{"compound": "trigonal PbBi₂O₆", "space_group": "P3̄1m, no. 162", "method": "HSE06", "calculated band gap Eg [eV]": 1.25, "observed": "optical gap = 1.92 eV (PbSb2O6 type, diffuse reflectance)"}
{"compound": "CuSCN", "space_group": "P63mc", "method": "r2SCAN", "bulk modulus K [GPa]": 53}
{"compound": "cubic Ba₂BiAcO₆", "space_group": "F4̄3m, no. 216", "method": "r2SCAN", "calculated band gap Eg [eV]": 2.79}
{"compound": "monoclinic Bi₂CdS₄", "space_group": "C2/m, no. 12", "method": "DD-r²SCANH with spin-orbit coupling", "smallest vertical gap relative to the band gap Eg, both from DD-r2SCANH [eV]": 0.18}
{"compound": "Fe2HfGe", "space_group": "Fm-3m", "method": "r2SCAN", "volume per atom [A^3/atom]": 13.1}
{"compound": "Cs4KF5", "space_group": "R-3m", "method": "PBEsol, at 300 K with vibrations", "PBEsol volume at 300 K including vibrational effects [A^3/atom]": 25.76}
{"compound": "hexagonal Zr₂WRe₃", "space_group": "P6₃/mmc, no. 194", "method": "PBE", "volume per atom [A^3/atom]": 17.9}
{"compound": "triclinic AsS₂BrF₆", "space_group": "P1, no. 1", "method": "r²SCAN+D4", "volume per atom [A^3/atom]": 17.0}
{"compound": "hexagonal ScCuSi", "space_group": "P6̄2m, no. 189", "method": "derived from the RPA on formation and cohesion (on PBEsol's orbitals)", "−ΔHf per unit mass (RPA) [kJ/g]": 1.403}
{"compound": "rhombohedral As₄Te₃", "space_group": "R3̄m, no. 166", "method": "r²SCAN+rVV10", "density [g/cm3]": 5.98, "decomposition energy ΔEd (compound minus competing phases) [meV/atom]": 66, "cohesive energy of the solid [eV/atom]": 2.76, "density of states at the Fermi energy [per eV per atom]": 0.07}
{"compound": "monoclinic CsAlTeS", "space_group": "Cc, no. 9", "method": "HSE06 with spin-orbit coupling", "calculated band gap Eg [eV]": 3.71}
{"compound": "rhombohedral Cs₃BiCl₆", "space_group": "R3̄c, no. 167", "method": "r²SCAN+rVV10", "density [g/cm3]": 3.51, "decomposition energy ΔEd (compound minus competing phases) [meV/atom]": 21, "cohesive energy of the solid [eV/atom]": 3.23, "observed": "Cs3BiCl6 (C2/c): density = 3.64 g/cm³ (298 K)"}